Simulation summary

Formula  Case  Functional  Remark  Change in enthalpy on reaction, ΔH, at 298 K [eV]
reaction Ru(CH2CHCH2)2(cod)(g) + 4 chd(g) → Ru(s) + 4 cyclo[CH2CH2CH2CH2CHCH](g) + 7/3 C6H6(g)  chd: 1,3-cyclohexadiene, cod: 1,5-cyclooctadiene  CCSD(T) with measured sublimation enthalpies  -  -4.75
the reaction WBr5(g) + 5/3 Al(CH3)3(g) → W(s) + 5/3 AlBr3(g) + 5/2 C2H6(g)  -  ωB97M-V with measured sublimation enthalpies  this method missed its lab check  -6.44
reaction Ni(dmap)2(g) + CH3CH(CH3)OH(g) → Ni(s) + CH3C(CH3)O(g) + 2 HCN(g) + 2 CO(g) + 6 CH4(g)  dmap: 1-dimethylamino-2-propoxide  ωB97M-V with measured sublimation enthalpies  this method missed its lab check  1.07